Calculated properties

Task: estimate the LAK result for NiPtMo2 [Pmm2] (remark: doubtful: it includes the strain energy of another functional's geometry).
Answer: formation energy per atom -0.10 eV/atom

Q: What does optPBE-vdW give for YAu5 [F-43m]?
A: The formation energy per atom is -0.46 eV/atom.

Q: What does r2SCAN give for Ni6BSi2 [P-62m]?
A: The formation energy per atom is -0.47 eV/atom.

Task: estimate the rVV10 result for TiHf2Te6 [P-3m1].
Answer: formation energy per atom -0.71 eV/atom

Task: estimate the r2SCAN result for ScCaS2 [P4/mmm].
Answer: formation energy per atom -2.22 eV/atom

Task: estimate the r2SCAN result for AgBO2 [C2/m].
Answer: formation energy per atom -1.61 eV/atom

Task: estimate the HSE06 result for Ba2CoIr3Cu2 [Pm].
Answer: formation energy per atom -0.17 eV/atom

Task: estimate the LDA result for GaPdV [P-62m] (remark: doubtful: it includes the strain energy of another functional's geometry).
Answer: formation energy per atom -0.25 eV/atom

Task: estimate the SevenNet-0 (machine-learned potential) result for HfMg2O4 [C2/m].
Answer: formation energy per atom -3.04 eV/atom

Q: What does PBEsol give for Ag2Ca3 [P-3m1]?
A: The formation energy per atom is -0.20 eV/atom.

Q: What does N12 give for KB2NbO6 [R-3]?
A: The formation energy per atom is -2.54 eV/atom.

Task: estimate the MACE-MPA-0 (machine-learned potential) result for Pt3HfMg2 [P4/mmm].
Answer: formation energy per atom -0.95 eV/atom

Task: estimate the SevenNet-0 (machine-learned potential) result for LiCuGa2SeS3 [P1].
Answer: formation energy per atom -0.78 eV/atom

Q: What does rVV10 give for SnCdS2 [P63mc]?
A: The formation energy per atom is -0.57 eV/atom.

Task: estimate the r2SCAN result for NbMoVS6 [Cm] (remark: doubtful: it includes the strain energy of another functional's geometry).
Answer: formation energy per atom -1.06 eV/atom

Task: estimate the HSE06 result for GaHf2O [R3m].
Answer: formation energy per atom -1.34 eV/atom

Task: estimate the PBEsol result for AuYP [P-6m2].
Answer: formation energy per atom -1.02 eV/atom

Q: What does PBEsol give for Y3RuAl3Si2 [P-62m]?
A: The formation energy per atom is -0.79 eV/atom.

Q: What does PET-MAD-S 1.6 (machine-learned potential) give for Ga4LaSr [I-4m2]?
A: The formation energy per atom is -0.70 eV/atom.

Task: estimate the r2SCAN result for Cu3IrTi4 [P4mm].
Answer: formation energy per atom -0.29 eV/atom

Task: estimate the LDA result for Bi2Te2O7 [C2/m] (remark: doubtful: it relaxed to a cell whose proportions differ from the given one's by over 8%).
Answer: formation energy per atom -1.45 eV/atom

Q: What does PET-OMAD-S (machine-learned potential) give for TaNb2C3 [P-62c]?
A: The formation energy per atom is -0.18 eV/atom.

Q: What does r2SCAN+rVV10 give for CdZn5MgS7 [Cm]?
A: The formation energy per atom is -1.09 eV/atom.

Q: What does MACE-MPA-0 (machine-learned potential) give for half-Heusler RhScTe?
A: The formation energy per atom is -1.06 eV/atom.

Q: What does rVV10 give for Mo3S2Se3Te [Cm]?
A: The formation energy per atom is -0.63 eV/atom.

Task: estimate the mBEEF result for MoRb2OBr5 [I4mm].
Answer: formation energy per atom -1.58 eV/atom

Q: What does r2SCAN give for Al3SbTe2 [Immm]?
A: The formation energy per atom is -0.18 eV/atom.

Task: estimate the HSE06 result for Y4FeRuNi2 [I4/mmm].
Answer: formation energy per atom -0.17 eV/atom

Q: What does MS-PBEl give for Al2Ti6C [Fm-3m]?
A: The formation energy per atom is -0.42 eV/atom.

Task: estimate the LDA result for Sc4Ag4AlIn3 [Imm2] (remark: doubtful: it includes the strain energy of another functional's geometry).
Answer: formation energy per atom -0.41 eV/atom

Task: estimate the PBEsol+D3 result for Au2CaSiSe2Te2 [C2] (remark: doubtful: it includes the strain energy of another functional's geometry).
Answer: formation energy per atom -0.45 eV/atom

Task: estimate the PET-MAD-S 1.6 (machine-learned potential) result for ordered Cs2Se0.5Te0.5 [P4/mmm].
Answer: formation energy per atom -1.27 eV/atom